Computed values

HSE06 hybrid DFT predicts that the barium strontium calcium oxide Ba3Sr2CaO6 (space group C2) has a ΔH_mix relative to Sr5CaO6 (C2/m) and Ba5CaO6 (C2/m) of 16.10 meV/atom.